DFT results

We ran r²SCAN+rVV10 on the band of the bend of SiH bonded to Cl and two Si (mixed with the wag of SiH2 bonded to two Si; the lower in wavenumber of 2 such; one mode per cell) at the reacting site before the step Cl* + H* → HCl(g) (with both atoms from the first of two neighbouring top atoms that aren't dimerised (SiH-Cl and SiH-H); each site atom also has an outer H) on (2×1) Si(001) with H termination everywhere else (2.4 nm² cell) and found that its assigned motion's contribution to the vibrational band is 62 %.
We ran B2GP-PLYP-D3(BJ)//ωB97X-D3(BJ) on gaseous ZrH2Cl (name: chlorodihydridozirconium) (remark: not checked against measurements; a structure keeps a stray imaginary mode) and found that its IE_v is 7.92 eV, its adiabatic ionization energy (AIE) is 7.49 eV and its vertical electron affinity is 0.78 eV.
We ran r²SCAN on Y on La's site in hexagonal La2O3 (P-3m1) and found that its QTAIM charge of the Y atom with the defect in the +2 charge state is 2.20 e and its QTAIM charge of the Y atom with the defect in the 0 charge state is 2.20 e.
We ran transition-state theory on rev-vdW-DF2//r²SCAN+rVV10 on bis(cyclopentadienyl)dihydridomolybdenum adsorbed on pristine Co(0001) (0.84 nm² cell) (remark: this method missed its lab check on desorption; crowded by its periodic images; the adsorbed molecule has a nearly broken bond) and found that its Arrhenius Ea for molecular desorption at 250 °C is 2.15 eV, its log10(k_des/s⁻¹) for molecular desorption at 150 °C is -7.8, its log10(k_des/s⁻¹) for molecular desorption at 250 °C is -2.9, its log10(k_des/s⁻¹) for molecular desorption at 350 °C is 0.4 and its log10(k_des/s⁻¹) for molecular desorption at 450 °C is 2.8.
When Heusler Cu2TiIn (#225) (r2SCAN structure) is calculated with HSE06, the ρ₀ × λ, isotropic constant electron mean free path is 12.4 ×10⁻¹⁶ Ω m².
We ran HSE06 on r²SCAN+rVV10 geometries on layered hexagonal (held flat) GaN with Zn on 25% of the cation sites and Nb on 12.5% of the cation sites (stress-free, one quasi-random Ga30Zn12Nb6N48 cell) (remark: not checked against measurements) and found that its VBM position with the wurtzite VBM as zero, anion-aligned is -0.44 eV and its ΔCBM vs. wurtzite, anion alignment is -0.30 eV.
When the gas-phase dissociative electron attachment e⁻ + THF → C4H7O⁻ (SMILES [CH]1CCCO1) + H (parent molecule: tetrahydrofuran) is calculated with B2GP-PLYP-D3(BJ)//ωB97X-D3(BJ) (remark: not checked against measurements), the thermochemical threshold Eth(0 K) is 4.09 eV.
We ran transition-state theory on ωB97M-V//r²SCAN+rVV10 on the reaction Mo(CO)5* + H2 → Mo(CO)5(H2) (which leaves the surface) on β-Si3N4(0001) with 6.0 OH and 6.0 NH per nm², carrying the product of Mo(CO)6 → Mo(CO)5* + CO (1.50 nm² cell, gas at 10 Pa) (remark: not checked against measurements; the saddle may be that of another motion; the slab has a lower form) and found that its log10 of the net rate per site in s⁻¹ at 150 °C, for this reaction in the absence of competing ones is -2.1, its log10 of the net rate per site in s⁻¹ at 250 °C, for this reaction in the absence of competing ones is -0.8, its log10 of the net rate per site in s⁻¹ at 350 °C, for this reaction in the absence of competing ones is 0.1 and its log10 of the net rate per site in s⁻¹ at 450 °C, for this reaction in the absence of competing ones is 0.7.